Computed values

Mg3MnTe4 (P-4m2) by DFT (PBE) → largest spin moment on one atom 4.165 μB